LDA gives MnRu2As [Fm-3m, No. 225] an average DOS within approximately ±0.2 eV of the Fermi level of 0.638 states/eV per atom, a Fermi velocity averaged over the Fermi surface of 3.093 10⁵ m/s, a near-E_F spin polarization of 84.70 % and a largest single-site spin moment (m_max) of 3.158 μ_B.
HSE gives the (10-10) surface plane of TaNiSi [P-62m, No. 189] (10.6 Å thick layer) an average DOS within approximately ±0.2 eV of the Fermi level of 0.403 states/eV per atom.